HSE06 run on orthorhombic Zn₅AlV₂ (C222) finished: calculated band gap E_g = 0.00 eV
r2SCAN run on rhombohedral ordered Mg₀.₈Zn₀.₂Se (R3m), P = 6 GPa finished: calculated band gap E_g = 2.91 eV
PBEsol run on LaPdAs (Pnma), on the lattice of YPdAs finished: calculated band gap E_g = 0.00 eV
GW (G0W0@r²SCAN) run on In2C3N6 (C2/m), +1.5% uniaxial strain along [100] finished: calculated band gap E_g = 2.70 eV
WC run on altaite (PbTe), [110] axis strained uniaxially by +0.75% finished: calculated band gap E_g = 0.68 eV; vs measured: unstrained PbTe (Fm-3m): band gap = 0.3 eV (approximate)
r²SCAN+D3(BJ)-ATM run on orthorhombic Cd₂Au₂La (Fmmm) finished: calculated band gap E_g = 0.00 eV
PBEsol+U run on triclinic GaInZnTe₂S₂ (P1) finished: calculated band gap E_g = 1.06 eV
PBEsol run on trigonal Zn₃CdSe₃Te (P3m1), [112̄0] axis strained uniaxially by +1.5% finished: calculated band gap E_g = 0.00 eV